rev-vdW-DF2 run on (112̄0) CoNiSi₄ surface (R3̄m), thickness t = 7.5 Å finished: density of electronic states g(E) within roughly 0.2 eV on either side of the Fermi level = 0.390 states/eV per atom